Relaxed structures from a DFT study of atomic Si adsorbed on Si-terminated MnP-type RhSi(011) (axes b < a < c) precovered with 13.9 F per nm²

They can include metastable forms and reference structures, such as a clean host or a free molecule. Learned potentials proposed many of the starting structures, and made any amorphous part.

A slab (F22Rh48Si49), relaxed in rev-vdW-DF2 with the first 48 atoms held:
119
Lattice="13.2151 0 0 -5.5688 11.9845 0 0 0 22.5" pbc="T T F"
Si 12.645 1.027 6
Si 5.431 1.414 6
Si 7.949 4.023 6
Si 0.735 4.41 6
Si 3.253 7.019 6
Si 9.255 7.406 6
Si -1.443 10.016 6
Si 4.559 10.403 6
Rh 10.353 0.718 6.726
Rh 1.421 2.201 6.726
Rh 5.657 3.714 6.726
Rh 9.94 5.197 6.726
Rh 0.961 6.71 6.726
Rh 5.244 8.194 6.726
Rh -3.735 9.707 6.726
Rh 0.548 11.19 6.726
Rh 3.475 0.243 6.992
Rh 7.711 1.756 6.992
Rh -1.221 3.239 6.992
Rh 3.015 4.752 6.992
Rh 7.298 6.235 6.992
Rh -1.681 7.748 6.992
Rh 2.602 9.231 6.992
Rh 6.838 10.744 6.992
Si 3.701 2.543 7.718
Si 9.702 2.93 7.718
Si -0.995 5.539 7.718
Si 5.006 5.926 7.718
Si 7.524 8.535 7.718
Si 0.31 8.922 7.718
Si 2.828 11.531 7.718
Si -4.386 11.918 7.718
Si 0.161 2.173 8.795
Si 6.162 2.559 8.795
Si 8.68 5.169 8.795
Si 1.466 5.556 8.795
Si 3.984 8.165 8.795
Si -3.23 8.552 8.795
Si -0.712 11.161 8.795
Si 5.289 11.548 8.795
Rh 6.848 0.35 9.521
Rh 11.084 1.863 9.521
Rh 2.152 3.346 9.521
Rh 6.388 4.859 9.521
Rh -2.544 6.343 9.521
Rh 1.692 7.856 9.521
Rh 5.975 9.339 9.521
Rh -3.004 10.852 9.521
Rh 8.419 2.9 9.749
Rh 4.236 1.41 9.765
Rh -0.482 4.374 9.756
Rh 3.754 5.933 9.806
Rh 8.064 7.406 9.772
Rh -0.961 8.913 9.756
Rh 3.354 10.395 9.756
Rh 7.568 11.922 9.797
Si 9.117 0.738 10.548
Si 1.966 1.117 10.455
Si 4.422 3.739 10.528
Si 10.456 4.082 10.487
Si -0.283 6.71 10.533
Si 5.788 7.088 10.479
Si 8.254 9.744 10.503
Si 1.048 10.049 10.496
Si 5.634 0.38 11.482
Si 0.832 3.438 11.639
Si 9.41 6.397 11.634
Si 2.276 6.655 11.627
Si 4.689 9.322 11.604
Si 11.699 0.689 11.67
Si 7.006 3.67 11.681
Si -2.438 9.711 11.661
Rh 7.057 5.946 12.112
Rh 3.28 0.032 12.161
Rh 11.778 2.991 12.168
Rh 2.879 4.383 12.201
Rh -1.77 7.451 12.248
Rh 2.343 9.062 12.208
Rh 6.698 10.4 12.172
Rh 7.598 1.385 12.272
Rh 0.762 1.223 12.399
Rh 4.485 7.127 12.361
Rh 8.86 8.638 12.425
Rh 5.024 2.586 12.502
Rh 9.358 4.242 12.469
Rh 0.336 5.743 12.507
Rh -0.145 10.288 12.547
Rh 4.111 11.533 12.465
Si 1.952 11.083 13.435
Si -2.329 5.64 13.728
Si 1.007 7.74 13.727
Si 4.866 0.493 13.804
F 7.118 7.45 13.912
F 11.048 2.148 14.232
Si 9.946 0.925 14.343
F 6.419 9.637 14.268
Si 1.528 2.116 14.436
F 2.246 3.603 14.373
Si 5.426 3.801 14.447
F -1.131 4.819 14.498
F 4.579 5.18 14.45
Si -3.972 9.74 14.452
F -4.627 11.217 14.547
F 4.728 7.826 14.552
F -0.153 8.534 14.566
F 6.947 4.278 14.67
F 8.683 1.805 14.841
F 1.885 7.13 14.929
F 10.062 6.225 14.981
F -2.483 9.953 14.994
F 1.913 11.139 15.05
Si 6.186 8.201 15.212
F 2.603 1.302 15.309
F 0.303 2.34 15.427
F 10.446 0.093 15.597
F 8.533 8.903 15.639
F 5.022 3.059 15.797
F 6.565 6.921 16.103
F 5.815 9.149 16.447

A slab (F22Rh48Si49), relaxed in rev-vdW-DF2 with the first 48 atoms held:
119
Lattice="13.2151 0 0 -5.5688 11.9845 0 0 0 22.5" pbc="T T F"
Si 12.645 1.027 6
Si 5.431 1.414 6
Si 7.949 4.023 6
Si 0.735 4.41 6
Si 3.253 7.019 6
Si 9.255 7.406 6
Si -1.443 10.016 6
Si 4.559 10.403 6
Rh 10.353 0.718 6.726
Rh 1.421 2.201 6.726
Rh 5.657 3.714 6.726
Rh 9.94 5.197 6.726
Rh 0.961 6.71 6.726
Rh 5.244 8.194 6.726
Rh -3.735 9.707 6.726
Rh 0.548 11.19 6.726
Rh 3.475 0.243 6.992
Rh 7.711 1.756 6.992
Rh -1.221 3.239 6.992
Rh 3.015 4.752 6.992
Rh 7.298 6.235 6.992
Rh -1.681 7.748 6.992
Rh 2.602 9.231 6.992
Rh 6.838 10.744 6.992
Si 3.701 2.543 7.718
Si 9.702 2.93 7.718
Si -0.995 5.539 7.718
Si 5.006 5.926 7.718
Si 7.524 8.535 7.718
Si 0.31 8.922 7.718
Si 2.828 11.531 7.718
Si -4.386 11.918 7.718
Si 0.161 2.173 8.795
Si 6.162 2.559 8.795
Si 8.68 5.169 8.795
Si 1.466 5.556 8.795
Si 3.984 8.165 8.795
Si -3.23 8.552 8.795
Si -0.712 11.161 8.795
Si 5.289 11.548 8.795
Rh 6.848 0.35 9.521
Rh 11.084 1.863 9.521
Rh 2.152 3.346 9.521
Rh 6.388 4.859 9.521
Rh -2.544 6.343 9.521
Rh 1.692 7.856 9.521
Rh 5.975 9.339 9.521
Rh -3.004 10.852 9.521
Rh -0.467 4.381 9.742
Rh 4.222 1.397 9.753
Rh 8.438 2.929 9.803
Rh 3.76 5.931 9.787
Rh 8.055 7.4 9.767
Rh -0.964 8.909 9.777
Rh 3.359 10.406 9.758
Rh 7.564 11.933 9.804
Si 1.964 1.106 10.466
Si 4.413 3.73 10.509
Si 10.501 4.079 10.472
Si -0.285 6.723 10.525
Si 5.775 7.098 10.488
Si 8.251 9.746 10.504
Si 1.058 10.044 10.496
Si 9.103 0.744 10.576
Si 5.575 0.343 11.445
Si 0.892 3.412 11.625
Si 9.348 6.345 11.639
Si 2.342 6.705 11.624
Si 4.705 9.353 11.611
Si 11.672 0.727 11.684
Si 6.907 3.619 11.661
Si -2.429 9.65 11.676
Rh 7.013 5.923 12.102
Rh -1.386 3.187 12.23
Rh 2.902 4.414 12.185
Rh 2.362 9.091 12.215
Rh 6.71 10.425 12.177
Rh -2.314 11.979 12.168
Rh 7.514 1.316 12.3
Rh 9.149 4.085 12.303
Rh -1.837 7.322 12.253
Rh 0.727 1.227 12.4
Rh 0.372 5.671 12.441
Rh 4.516 7.175 12.396
Rh 8.851 8.609 12.411
Rh 4.96 2.56 12.492
Rh -0.153 10.269 12.542
Rh 4.101 11.553 12.491
Si 1.947 11.056 13.489
Si -1.765 5.317 13.643
Si 1.041 7.687 13.677
Si 4.909 0.456 13.78
F 7.064 7.437 13.921
F 10.986 2.22 14.216
F 9.938 4.911 14.259
F 6.441 9.645 14.275
Si 9.932 0.958 14.359
Si 1.478 2.128 14.441
F 2.18 3.62 14.374
Si 5.329 3.827 14.408
F 4.49 5.217 14.396
Si -3.942 9.68 14.442
F -0.176 8.444 14.469
F 6.848 4.318 14.625
F 4.704 7.883 14.627
F -4.572 11.165 14.551
F 8.652 1.774 14.904
F 1.895 7.094 14.9
F -2.45 9.87 14.984
F -0.991 5.266 15.058
F 1.921 11.065 15.103
Si 6.187 8.222 15.24
F 2.559 1.316 15.301
F 0.245 2.342 15.425
F 10.508 0.135 15.585
F 8.564 8.838 15.628
F 4.923 3.108 15.769
F 6.556 6.938 16.131
F 5.886 9.192 16.477

A slab (F22Rh48Si48), relaxed in rev-vdW-DF2 with the first 48 atoms held:
118
Lattice="13.2151 0 0 -5.5688 11.9845 0 0 0 22.5" pbc="T T F"
Si 12.645 1.027 6
Si 5.431 1.414 6
Si 7.949 4.023 6
Si 0.735 4.41 6
Si 3.253 7.019 6
Si 9.255 7.406 6
Si -1.443 10.016 6
Si 4.559 10.403 6
Rh 10.353 0.718 6.726
Rh 1.421 2.201 6.726
Rh 5.657 3.714 6.726
Rh 9.94 5.197 6.726
Rh 0.961 6.71 6.726
Rh 5.244 8.194 6.726
Rh -3.735 9.707 6.726
Rh 0.548 11.19 6.726
Rh 3.475 0.243 6.992
Rh 7.711 1.756 6.992
Rh -1.221 3.239 6.992
Rh 3.015 4.752 6.992
Rh 7.298 6.235 6.992
Rh -1.681 7.748 6.992
Rh 2.602 9.231 6.992
Rh 6.838 10.744 6.992
Si 3.701 2.543 7.718
Si 9.702 2.93 7.718
Si -0.995 5.539 7.718
Si 5.006 5.926 7.718
Si 7.524 8.535 7.718
Si 0.31 8.922 7.718
Si 2.828 11.531 7.718
Si -4.386 11.918 7.718
Si 0.161 2.173 8.795
Si 6.162 2.559 8.795
Si 8.68 5.169 8.795
Si 1.466 5.556 8.795
Si 3.984 8.165 8.795
Si -3.23 8.552 8.795
Si -0.712 11.161 8.795
Si 5.289 11.548 8.795
Rh 6.848 0.35 9.521
Rh 11.084 1.863 9.521
Rh 2.152 3.346 9.521
Rh 6.388 4.859 9.521
Rh -2.544 6.343 9.521
Rh 1.692 7.856 9.521
Rh 5.975 9.339 9.521
Rh -3.004 10.852 9.521
Rh 8.425 2.903 9.735
Rh -0.978 8.893 9.732
Rh 3.359 10.382 9.74
Rh 4.256 1.407 9.752
Rh -0.479 4.373 9.759
Rh 3.755 5.942 9.795
Rh 8.067 7.406 9.77
Rh 7.552 11.913 9.773
Si 1.991 1.088 10.428
Si 9.114 0.72 10.506
Si 4.41 3.752 10.469
Si 10.458 4.082 10.495
Si -0.285 6.709 10.54
Si 5.795 7.087 10.478
Si 8.247 9.745 10.498
Si 1.058 10.051 10.451
Si 11.645 0.669 11.643
Si 7.036 3.709 11.641
Si 9.425 6.389 11.638
Si 2.28 6.654 11.626
Si 4.701 9.31 11.615
Si 5.58 0.357 11.695
Si 0.837 3.444 11.65
Si -2.454 9.717 11.654
Rh 3.254 0.026 12.13
Rh 7.069 5.965 12.12
Rh 7.62 1.401 12.205
Rh 11.775 2.969 12.163
Rh 2.892 4.387 12.175
Rh 2.366 9.049 12.193
Rh 6.698 10.407 12.171
Rh 0.73 1.203 12.306
Rh 5.093 2.641 12.338
Rh -1.765 7.442 12.264
Rh 4.496 7.108 12.356
Rh 8.867 8.635 12.416
Rh -0.162 10.117 12.382
Rh 4.081 11.513 12.447
Rh 9.368 4.232 12.481
Rh 0.341 5.742 12.512
Si 1.836 11.124 13.318
Si -2.3 5.609 13.732
Si 1.041 7.736 13.735
F 7.162 7.449 13.912
Si 1.814 1.864 14.248
Si 9.954 0.924 14.297
F 11.249 1.942 14.307
F 2.414 3.396 14.324
Si 5.494 3.776 14.341
F 6.481 9.625 14.297
Si -3.872 9.728 14.425
F 3.168 0.989 14.498
F -1.105 4.758 14.483
F 4.562 5.093 14.475
F -4.561 11.186 14.549
F 8.786 2.034 14.554
F 6.976 4.356 14.609
F 4.774 7.779 14.552
F -0.099 8.496 14.614
F -2.354 10.007 14.843
F 1.959 7.111 14.901
F 1.618 11.339 14.897
F 10.109 6.181 15.001
Si 6.215 8.193 15.218
F 0.955 1.781 15.579
F 5.168 2.853 15.594
F 8.716 8.89 15.645
F 10.109 0.115 15.65
F 6.659 6.944 16.117
F 5.802 9.132 16.448
